{"compound": "ordered Mg₀.₇₅Cd₀.₂₅Te", "space_group": "P4̄3m", "system": "Ir_Mg, alloy with an ordered atomic arrangement", "method": "DD-RSH-CAM", "nearest-neighbour distance dNN of Ir (neighbour: Te), charge -1 [Å]": 2.66, "distance of the Ir atom from the lattice site, charge -1 [Å]": 0.30}
{"compound": "MoS₂ monolayer with S partially exchanged for F (8.6 × 10¹⁴ cm⁻²)", "system": "recoil ejection of MoF from the surface, kick away from the surface along its normal, on MoF as a whole incl. bridging ligands, 3 Mo-S, 2 Mo-F and 2 F-Mo anchoring bonds, Mo 1.90 Å below the topmost atom, 1.40 nm² cell, 0 K", "method": "r2SCAN", "mean Bader charge on the bonded F neighbors before the kick [e]": -0.72, "mean Bader charge on the bonded Mo neighbors before the kick [e]": 1.23, "mean Bader charge on the bonded S neighbors before the kick [e]": -0.52}
{"compound": "MoP", "space_group": "P6̄m2", "system": "In diffusing by the vacancy mechanism, substitutional on the P site, paired with V_P", "method": "r2SCAN", "remark": "not checked against measurements", "binding energy of the solute–vacancy pair (positive values mean binding) [eV]": 0.08}
{"compound": "12.5 cat% Al-doped polar orthorhombic ZrO₂ (Pca21) with charge-compensating vacancies on 3.12% of the oxygen sites and dopants sequentially filling neighboring cation layers perpendicular to the c axis", "system": "mechanically free, Zr₂₈Al₄O₆₂ cell, monodomain, long axis as 1, polarization as 3, sign of P taken from the fluorite reference", "method": "PBEsol", "remark": "not checked against measurements", "d33,f piezo coefficient of a clamped thin film (c-axis direction) [pm/V]": -3.12}
{"compound": "HfO₂(1̄11) (monoclinic, hydroxylated, 2.3 terminal OH nm⁻² + 2.3 bridging OH nm⁻²)", "system": "N atom (in C6H17HfN3; bonded to 2 C and Hf, and to Hf of the surface; N-C 1.38 to 1.47 Å, N-Hf 2.25 Å, N-surface Hf 2.39 Å) of the adsorbed product of the step O-Hf(NMe2)3* + O → O-Hf(NMe2)2(NMeCH2)* + OH (earlier: Hf(NMe2)4 binds at O-H and loses NMe2 as HNMe2), surface concentration Γ = 0.76 nm⁻²", "method": "PBEsol ΔSCF on r2SCAN+rVV10 geometries", "remark": "its lab check passed, but had no case like this; the product may have lower forms", "N 1s BE (vs. E_vac of the adsorbate-free surface, one-point calibration to experiment) [eV]": 403.77}
{"compound": "GaN", "system": "Ta_Ga, charge +1, spin 1/2, about Cs symmetry, nucleus: Ga with 4 N at 1.94 to 1.98 Å, 3.31 Å from the atom with the most spin", "method": "PBEsol on HSE06 geometries", "CQ(⁶⁹Ga) [MHz]": 11.0, "net unpaired spin inside the atomic Voronoi polyhedron [electrons]": 0.013}
{"compound": "(001)-oriented CuCl₂ surface", "system": "reaction Cu(CNCH3)* + 2 Cl* → Cu vacancy + CuCl2(CNCH3)(g) at a top Cu atom (originally bonded to 4 Cl), 1.67 nm^2 surface supercell", "method": "RPBE//r2SCAN+rVV10", "remark": "not checked against measurements; a lower magnetic state may exist; a structure isn't fully relaxed; another spin state is close in energy; includes a change of distant moments; its electronic state is in doubt", "energy change on desorption of the etch product [eV]": 0.78}
{"compound": "clean Au(111)", "system": "ordered monolayer of the phosphonic acid C6H6F9O3P (R-PO(OH)2 → RPO3H* + ½ H2, R = 1H,1H,2H,2H-perfluorohexyl)", "method": "BEEF-vdW on rev-vdW-DF2 geometries", "remark": "not checked against measurements; without the herringbone reconstruction; a small difference, which magnifies errors", "differential reaction energy per molecule from 2.29 to 2.75 molecules/nm² (negative = favorable) [eV]": -0.5, "differential reaction energy per molecule from 2.75 to 3.43 molecules/nm² (negative = favorable) [eV]": -0.4}
{"compound": "theta-Al2O3", "space_group": "C2/m", "system": "Hf on Al's site next to interstitial H, charge -1, spin 1/2, on the Al site with 6 O at a mean 1.93 Å, about Cs symmetry, nucleus: O with 2 Al at 1.75 Å and 1 Hf at 2.16 Å, 2.16 Å from the atom with the most spin", "method": "r2SCAN on HSE06 geometries", "remark": "in a test radical the isotropic part was over 25% off the all-electron value", "isotropic ¹⁷O HFCC [MHz]": -27.6, "A_dip(¹⁷O) (A∥ = A_iso + 2A_dip) [MHz]": -2.58}
{"compound": "a C dangling bond (backed by three C, a C on a Si site of the top layer) near the interface of SiO2 on the polar faces of 4H-SiC (model 4)", "system": "0.9 Å into the 4H-SiC from interface 1, the Si face, (0001), of 4H-SiC against SiO2, total charge 0, reaction: C-Cl + H2O → C-OH + HCl", "method": "r2SCAN", "remark": "one path at one site in one model; an end point may not be fully relaxed; the path dips below its start; not checked against measurements", "forward energy barrier [eV]": 2.23, "energy of reaction (final minus initial state) [eV]": 0.14}
{"compound": "Si₂N₂O with an amorphous structure", "system": "reaction Si-N + CH3OH → Si-OCH3 + H-N of one molecule with one Si-N bond, for one 1.74 Å bond chosen to give a low-energy product, with 1 O plus 3 N around the Si under attack and 3 Si around the leaving N, at 115° and 121° to the bond", "method": "r2SCAN on r2SCAN+rVV10 geometries", "remark": "not checked against measurements; a learned potential made the glass; other bonds change too", "energy of the pre-reaction complex relative to the gas-phase molecule and the bare glass [eV]": 0.39}
{"compound": "gaseous Sn(NEtMe)4", "system": "name: tetrakis(ethylmethylamido)tin", "method": "G0W0@ωB97X-D3(BJ)//ωB97X-D3(BJ)", "binding energy of the occupied level numbered 1 from the HOMO, degenerate sets counted once [eV]": 7.7}
{"compound": "ordered Hf₀.₅Zr₀.₅O₂", "space_group": "Pc", "system": "Al_Zr–F_O center, atomically ordered alloy, global-minimum geometry for each charge state q", "method": "HSE06", "remark": "not checked against measurements", "algebraically smallest eigenvalue of Pij, the elastic dipole tensor, in the 0 charge state (positive if the crystal expands) [eV]": -8.2, "intermediate eigenvalue of the elastic dipole tensor in charge state 0 (positive for lattice expansion) [eV]": -3.4, "largest eigenvalue of the defect force-dipole tensor at charge 0 (positive when the defect expands the lattice) [eV]": 3.4}
{"compound": "α-cristobalite SiO₂(101) slab with a surface Cl density of 4.9 atoms/nm²", "system": "Ga atom (in C2H6Ga; bonded to 2 C, and to Cl of the surface) of reacted GaMe3 (split into C2H6ClGa (with Cl from the slab, with no bond to the surface) and CH3 (on Si)), surface concentration Γ = 0.61 nm⁻²", "method": "r2SCAN+rVV10", "remark": "other products may be lower", "interatomic distance between bonded Ga and C atoms [Å]": 1.94, "d(Ga–Cl_surf) [Å]": 2.19, "vertical offset Δz from the highest non-H atom of the pre-adsorption surface [Å]": 1.8}
{"compound": "rutile SnO2", "space_group": "P42/mnm", "system": "S on O's site, net spin 0 μB at charge +2 and 1 μB at charge +1, in a metastable form at charge +2", "method": "HISS", "remark": "one charge is never the lowest (negative U); a lower electronic state was found; one vibration describes it poorly; from an extrapolated curve; such barriers missed their lab check, and real ones can be far lower", "classical electron-capture energy barrier from the crossing of the configuration-coordinate curves, initial charge +2 [eV]": 0.18, "activation barrier for capture of an electron at charge +2, Marcus model [eV]": 0.05, "Marcus activation energy for hole capture by the defect in charge state +1 [eV]": 0.13}
{"compound": "reaction Ir(EtCp)(CO)2* → Ir(EtCp)(CO)* + CO* on Ir(111) precovered with 5.6 CO per nm²", "system": "cell cross-section 1.61 nm^2", "method": "rev-vdW-DF2", "remark": "this method missed its lab check on clean surfaces' barriers; it binds differently on the clean surface", "change in apparent activation energy relative to the clean surface, both measured from the gas phase [eV]": 0.83}